Computed values

An O atom (bonded to 4 Zn; 3.80 Å from the defect) at interstitial H (charge -1; as a hydroxyl; nearest metals Zn at 2.5 Å, Zn at 2.5 Å, Zn at 2.5 Å, Zn at 2.8 Å and Ga at 3.2 Å) in amorphous phase of In-Ga-Zn-O with 1:1:4 cation stoichiometry was studied in LAK on r2SCAN geometries (remark: such values missed their lab check; a learned potential made the glass; it may ionize in a larger cell; metals trap two of the electrons, and in HSE06 such forms are almost never as stable as charge +1), where its ¹⁷O quadrupolar coupling constant C_Q equals 1.86 MHz.